Calculated properties

DFT (r2SCAN) run on CdSr2Ca2O5 (Cm) finished: mixing energy relative to CdSr4O5 and CdCa4O5 in the C2/m structure = 18.41 meV atom⁻¹
PBEsol+D3 run on CdSr3CaO5 (Cm, no. 8) (remark: doubtful: it includes the strain energy of another functional's geometry) finished: mixing energy relative to CdSr4O5 and CdCa4O5 in the C2/m structure = 14.52 meV atom⁻¹
DFT-PBEsol run on CdSrCa3O5 (Cm) finished: mixing energy relative to CdSr4O5 and CdCa4O5 in the C2/m structure = 14.23 meV atom⁻¹